{"formula": "Fe3SnSi", "sg": "Cm", "xc": "r²SCAN", "enthalpy of formation [eV atom⁻¹]": -0.1}
{"formula": "Be2PdI6", "sg": "C2/m", "xc": "optB86b-vdW", "enthalpy of formation [eV atom⁻¹]": -0.4}
{"formula": "La4NiSb5", "sg": "Pmm2", "xc": "r2SCAN+rVV10", "enthalpy of formation [eV atom⁻¹]": -1.2}
{"formula": "PdSeO3", "sg": "P21/m", "xc": "vdW-DF-cx", "enthalpy of formation [eV atom⁻¹]": -0.6}
{"formula": "SrCr3Ga5", "sg": "P-3m1", "xc": "r²SCAN", "enthalpy of formation [eV atom⁻¹]": -0.2}
{"formula": "SnGe2O5", "sg": "Cmmm", "xc": "r2SCAN+rVV10", "enthalpy of formation [eV atom⁻¹]": -1.5}
{"formula": "CoScVS4", "sg": "P4122", "xc": "r2SCAN+rVV10", "enthalpy of formation [eV atom⁻¹]": -1.3}
{"formula": "ordered BiSbTe0.5Se2.5", "sg": "P-1", "xc": "r2SCAN+rVV10", "enthalpy of formation [eV atom⁻¹]": -0.3}
{"formula": "Sr2TeO5", "sg": "Pnma", "case": "NM calculation", "xc": "r²SCAN", "enthalpy of formation [eV atom⁻¹]": -2.3}
{"formula": "CuGa2RhS5", "sg": "P1", "xc": "r2SCAN+rVV10", "enthalpy of formation [eV atom⁻¹]": -0.7}
{"formula": "LuOsPd", "sg": "P1", "xc": "r²SCAN", "enthalpy of formation [eV atom⁻¹]": -0.6}
{"formula": "Co2Rh", "sg": "Pnma", "xc": "r²SCAN", "enthalpy of formation [eV atom⁻¹]": 0.0}
{"formula": "Cu2ZrO5", "sg": "P21/m", "xc": "r²SCAN", "enthalpy of formation [eV atom⁻¹]": -1.6}
{"formula": "Fe2GaIrO6", "sg": "R3", "xc": "r2SCAN+U", "enthalpy of formation [eV atom⁻¹]": -1.5}
{"formula": "BaY3InSi2", "sg": "Pmc21", "xc": "GGA-PBEsol", "enthalpy of formation [eV atom⁻¹]": -0.7}
{"formula": "TiVN2", "sg": "P63/mmc", "xc": "r²SCAN", "enthalpy of formation [eV atom⁻¹]": -1.5}
{"formula": "Na2GaBO4", "sg": "P21/c", "xc": "r²SCAN", "enthalpy of formation [eV atom⁻¹]": -2.2}
{"formula": "NbMnAuSnSi", "sg": "Cm", "xc": "r²SCAN", "enthalpy of formation [eV atom⁻¹]": -0.3}
{"formula": "LiMnOs3", "sg": "P2/c", "xc": "r²SCAN", "enthalpy of formation [eV atom⁻¹]": 0.0}
{"formula": "Ba4ZrTi3(BO3)8", "sg": "R-3c", "xc": "r2SCAN+rVV10", "enthalpy of formation [eV atom⁻¹]": -3.1}
{"formula": "Y5C3P", "sg": "C2/m", "xc": "r²SCAN", "enthalpy of formation [eV atom⁻¹]": -0.7}
{"formula": "Sr3YMoO6", "sg": "R-3c", "xc": "r²SCAN", "enthalpy of formation [eV atom⁻¹]": -2.9}
{"formula": "FeIrGa", "sg": "Imm2", "xc": "r2SCAN+rVV10", "enthalpy of formation [eV atom⁻¹]": -0.2}
{"formula": "Co3SnSi", "sg": "Pnma", "xc": "r²SCAN", "enthalpy of formation [eV atom⁻¹]": 0.0}